Q: What does r²SCAN+U give for Cl3CrLi [Cc]?
A: The highest magnetic moment on any atom is 3.46 μ_B, the magnetization is 0.46 T and the energy by which FM order is favored over the best competing order is 9.2 meV per magnetic atom.

Q: What does r²SCAN+U give for BaFeO2 [P4/mmm]?
A: The highest magnetic moment on any atom is 3.40 μ_B, the magnetization is 0.00 T and the energy by which FM order is favored over the best competing order is -104 meV per magnetic atom.

Q: What does r2SCAN meta-GGA give for BaO3Re [Pn-3]?
A: The highest magnetic moment on any atom is 0.68 μ_B, the magnetization is 0.00 T, the unsigned degree of spin polarisation at EF is 0.0 % and the energy by which FM order is favored over the best competing order is -74 meV per magnetic atom.

Task: estimate the r²SCAN+U result for FePdO2 [R-3m].
Answer: highest magnetic moment on any atom 3.94 μ_B, magnetization 0.00 T, unsigned degree of spin polarisation at EF 0.0 % and energy by which FM order is favored over the best competing order -39 meV per magnetic atom

Task: estimate the r²SCAN+U result for MnNbO3 [P-1].
Answer: highest magnetic moment on any atom 4.13 μ_B, magnetization 0.00 T and energy by which FM order is favored over the best competing order -24 meV per magnetic atom

Q: What does r2SCAN meta-GGA give for LiO6OsW [P312]?
A: The highest magnetic moment on any atom is 1.06 μ_B, the magnetization is 0.00 T and the energy by which FM order is favored over the best competing order is -201 meV per magnetic atom.

Q: What does r2SCAN meta-GGA give for GdN3Se [Pm-3m]?
A: The highest magnetic moment on any atom is 6.95 μ_B, the magnetization is 1.41 T, the unsigned degree of spin polarisation at EF is 6 % and the energy by which FM order is favored over the best competing order is 4 meV per magnetic atom.

Q: What does PBE+U give for ferric chloride [R-3]?
A: The highest magnetic moment on any atom is 3.96 μ_B, the magnetization is 0.00 T and the energy by which FM order is favored over the best competing order is -5 meV per magnetic atom.
In the lab, FeCl3 (rhombohedral) shows an ordered moment of 4.3 μB (for Fe, neutron diffraction).

Q: What does r²SCAN+U give for CoF6MgMn [C2/m]?
A: The highest magnetic moment on any atom is 4.25 μ_B, the magnetization is 0.54 T and the energy by which FM order is favored over the best competing order is -9 meV per magnetic atom.

Q: What does r2SCAN meta-GGA give for GaSiV6 [Pm-3]?
A: The highest magnetic moment on any atom is 0.27 μ_B, the magnetization is 0.26 T and the unsigned degree of spin polarisation at EF is 41 %.

Task: estimate the r2SCAN meta-GGA result for O2RbTi [I-42d].
Answer: highest magnetic moment on any atom 0.61 μ_B, magnetization 0.17 T, unsigned degree of spin polarisation at EF 95 % and energy by which FM order is favored over the best competing order 5.3 meV per magnetic atom

Q: What does r²SCAN+rVV10 give for As2CaRu3 [P6/mmm] (remark: the magnetic order is undecided)?
A: The highest magnetic moment on any atom is 0.39 μ_B, the magnetization is 0.14 T, the unsigned degree of spin polarisation at EF is 33 % and the energy by which FM order is favored over the best competing order is 2.5 meV per magnetic atom.